{"compound": "MgCdZnO3", "space_group": "P-3m1", "system": "-3% uniaxial strain along [0001]", "method": "r2SCAN-L", "average volume per atom [Å³ per atom]": 11}
{"compound": "Sr₅SSe₄", "space_group": "I4/mmm", "system": "at 1 GPa", "method": "r2SCAN", "lowest zone-centre optic mode frequency (negative when imaginary) [cm^-1]": 43.98}